glassy InGaZnO4, O atom (bonded to 2 In, 1 Ga and 1 Zn; 3.33 Å from the defect) at interstitial H (charge -1; as a hydroxyl; nearest metals Ga at 2.6 Å, Zn at 2.6 Å, Zn at 2.8 Å, In at 2.9 Å and In at 3.1 Å) / HSE06 on r²SCAN geometries (remark: such values missed their lab check; a learned potential made the glass; metals trap two of the electrons, and in HSE06 such forms are almost never as stable as charge +1) / C_Q(¹⁷O) 3.37 MHz
alpha-quartz SiO2 (P3221, trigonal), nearest-neighbor C_Si–Na_i pair, charge +1, atom: O with 1 C at 1.42 Å, 1 Si at 1.67 Å and 1 Na at 2.25 Å, 1.4 Å from the defect / PBEsol ΔSCF on r²SCAN geometries (remark: such values missed their lab check) / O 1s BE shift vs. pristine crystal 1.46 eV